Calculations on cubic Sc6In2O (1 1 1) (Fm-3m, cubic) (thickness t = 20.5 Å) with r2SCAN yield a WF of 3.90 eV.
Calculations on tetragonal Ta2VFe (1 1 0) (P4/mmm, tetragonal) (thickness t = 6.5 Å) with MGGAC (remark: doubtful) yield a WF of 4.75 eV.
With LDA, we obtain for rhombohedral Fe4Ni (10-11) (R-3m, rhombohedral) (thickness t = 4.2 Å) a WF of 4.41 eV.
Calculations on tetragonal Ta5W4Cu (1 1 0) (P4/mmm, tetragonal) (thickness t = 4.5 Å) with PBEsol yield a WF of 4.69 eV.
With AM05, we obtain for tetragonal Ba4Sr4Ca5 (1 0 0) (I4/m, tetragonal) (thickness t = 22.2 Å) a WF of 0.59 eV.
Calculations on tetragonal PuOBr (1 0 0) (P4/nmm, tetragonal) (thickness t = 8.1 Å) with PBEsol (remark: doubtful) yield a WF of 3.66 eV.
Calculations on the (110) surface of Sc2TiZn3 (P4/mmm) (13.7 Å film) with PBEsol yield a WF of 3.98 eV.
Calculations on tetragonal Ni4Si (1 1 0) (I4/m, tetragonal) (thickness t = 11.5 Å) with PBEsol yield a WF of 4.64 eV.
Calculations on a neutral Se-site vacancy in a sheet of Hf3S2SeTe3 (calculated in a cell of 36 atoms) with LDA (remark: doubtful) yield a WF of 4.70 eV.
Calculations on orthorhombic MoMn2B4 (1 0 0) (Immm, orthorhombic) (thickness t = 6.0 Å) with HISS (remark: doubtful) yield a WF of 4.91 eV.
Calculations on orthorhombic Y4ZnGa3 (1 0 0) (Imm2, orthorhombic) (thickness t = 6.0 Å) with r2SCAN yield a WF of 3.17 eV.
With r2SCAN, we obtain for tetragonal Ba8Ca (1 1 0) (I4/mmm, tetragonal) (thickness t = 9.0 Å) a WF of 2.28 eV.
With PBEsol, we obtain for tetragonal BaMn2Ge2 (1 0 0) (I4/mmm, tetragonal) (thickness t = 4.0 Å) a WF of 3.23 eV.
With PBEsol, we obtain for CsCl-type SmRh (1 1 0) (thickness t = 7.2 Å) a WF of 3.25 eV.
With LDA, we obtain for orthorhombic La3Ni2Si3 (0 1 0) (Cmcm, orthorhombic) (thickness t = 10.9 Å) a WF of 3.26 eV.
With r2SCAN, we obtain for tetragonal Cr3Pd2 (1 1 0) (I4/mmm, tetragonal) (thickness t = 3.9 Å) (remark: doubtful: the cells may be in different spin or electronic states, so their differences needn't come from the stated change) a WF of 4.93 eV.
Calculations on the (110) surface of ScPtSn (F-43m) (9.0 Å film) with r2SCAN yield a WF of 3.86 eV.
With optB88-vdW, we obtain for a neutral S-on-Mo antisite (site 3 of 3) in a sheet of Ta2Mo3S10 (30-atom cell) a WF of 5.95 eV.
Calculations on a slab cut parallel to the (110) plane of CaMgYZn (roughly 10 Å in thickness, outermost Ca sites occupied by Li) with HSE06 (remark: doubtful: this k-mesh is coarse for a metal) yield a WF of 3.28 eV.
With r2SCAN, we obtain for hexagonal MoPt3Ni3 (0001) (P6_3/m, hexagonal) (thickness t = 4.3 Å) a WF of 5.24 eV.
Calculations on C14 TiCr2 (10-10) (thickness t = 8.4 Å) with PBEsol yield a WF of 4.10 eV.
With r2SCAN, we obtain for the (001) surface of IrAl3 (Cmcm) (12.7 Å film) a WF of 4.35 eV.
With r2SCAN+D3(BJ), we obtain for triclinic SrCuO4 (0 0 1) (P-1, triclinic) (thickness t = 6.1 Å) a WF of 5.06 eV.
Calculations on the (110) surface of La3Au2As4 (C2/m) (7.9 Å film) with PBEsol yield a WF of 3.82 eV.